DFT results

Within PET-MAD-S 1.6 (machine-learned potential), Ti4Ta4CrMo (space group P-1) (-1.2% biaxial strain in the (001) plane) (remark: without LO-TO splitting) is found to have a highest Γ-point phonon frequency of 262 1/cm.